DFT results

the fcc Cu(111) / 12 Cl atoms per nm² / fcc Cu(111) junction (listed from the bottom up, close-packed rows parallel, the two leads aligned) was studied in RPBE (remark: the same calculation in r2SCAN missed its lab check; an idealized interface; a small or negative work is unsure), where its W_sep,min equals -0.02 J m⁻². the Σ39 (752)[-111] symmetric tilt grain boundary in fcc Rh was studied in RPBE (remark: not checked against measurements), where its work of separation (W_sep) equals 2.96 J m⁻². the Σ3 (774)/(558)[1-10] asymmetric tilt grain boundary in bcc Mo was studied in DFT-r2SCAN (remark: not checked against measurements), where its work of separation (W_sep) equals 4.50 J m⁻². Within DFT-PBEsol, two hcp ruthenium(0001) electrodes joined by 7 nitrogen atoms per square nanometre (stacking from bottom to top, close-packed rows parallel) (remark: the same calculation in r2SCAN missed its lab check; an idealized interface) is found to have a W_sep,min of 3.55 J m⁻². Within DFT-r2SCAN, fcc iridium bicrystal with a Σ3 (111) symmetric tilt boundary, common axis [1-10] (remark: not checked against measurements) is found to have a work of separation (W_sep) of 4.87 J m⁻². the Σ49 (853)[-111] symmetric tilt grain boundary in bcc W was studied in DFT-r2SCAN (remark: not checked against measurements), where its work of separation (W_sep) equals 5.12 J m⁻². Within DFT-HSE06, the Σ17 (530)[001] symmetric tilt grain boundary in rock-salt MgO (remark: not checked against measurements; a lower structure may exist) is found to have a work of separation (W_sep) of 1.30 J m⁻². the Σ11 (332) [1-10] symmetric tilt boundary of face-centered cubic aluminum was studied in RPBE (remark: not checked against measurements), where its work of separation (W_sep) equals 1.22 J m⁻².